Calculations on B-site Fe (FeB) (6-fold site) in magnesium tetraboride (MgB₄) (Pnma) (1 out of 32) with PBEsol+SOC (remark: doubtful: the moment doesn't fit the electron count, so bands are partly filled on this k-mesh) yield a total magnetization of the cell of 0.556 μB, a maximum site-projected spin moment of 0.280 μB and a largest absolute orbital contribution to an atom's magnetic moment of 0.004 μB.
Calculations on a neutral Pt-on-Sb antisite in Hf2FePtSb2 (I-42d) (24-atom cell) with r²SCAN yield a total magnetization of the cell of 3 μB and a maximum site-projected spin moment of 1.969 μB.
Calculations on neutral S on the Sb site (SSb) (site 2 of 2) in ordered BiSbS₀.₅Te₂.₅ (Cm) (30-atom supercell) with PBEsol+D3 (remark: doubtful: the moment doesn't fit the electron count, so bands are partly filled on this k-mesh) yield a total magnetization of the cell of 0.603 μB and a maximum site-projected spin moment of 0.121 μB.
Calculations on I-site Se (SeI) in Sr₂ZnO₂I₂ (C2/m) (1 out of 12) with GGA-PBEsol yield a total magnetization of the cell of 1 μB and a maximum site-projected spin moment of 0.419 μB.
With BEEF-vdW, we obtain for Mn substituting for Os (site 2 of 2) in OsSi2 (Cmce) (1 in 8) a total magnetization of the cell of 1 μB and a maximum site-projected spin moment of 1.150 μB.
Calculations on Ga substituting for Fe in SrFe2OS2 (Pmmn) (25% Ga) with HSE (remark: not the ground state) yield a total magnetization of the cell of 11 μB and a maximum site-projected spin moment of 3.601 μB.
Calculations on the neutral Rh vacancy (VRh) (next to 2 Ni and 10 Rh) in Rh₇Ni (Fm3̄m) (32-atom supercell) with OFR2 (remark: doubtful) yield a total magnetization of the cell of 8.122 μB.
Calculations on Si-site Cd (CdSi) in akimotoite (magnesium metasilicate) (R3̄) (1 out of 8) with r²SCAN yield a total magnetization of the cell of 2 μB and a maximum site-projected spin moment of 0.248 μB.